DFT results

| crystal | symmetry | case | method | relaxation energy (unrelaxed minus relaxed) [eV] | average bond length in the island [Å] | average height above the clean terrace [Å] |
|---|---|---|---|---|---|---|
| hexagonal Ti | P63/mmc, No. 194 | triangular Ti_10 island on the (0001) face, unreconstructed, one layer high on the crystal's own sites, 6×6 cell, bounded by B steps (triangular microfacets) | DFT (PBEsol) | 1.53 | 2.915 | 2.12 |